First-principles data

[PBE] TaP2 (space group C2/m): mean P–neighbor distance (6 nearest neighbors) = 2.625 Å